* Fe3O2F5 (C2221): r2SCAN+U saturation magnetization 0.00 T, energetic preference for ferromagnetism over the lowest-lying alternative ordering -173.4 meV per magnetic atom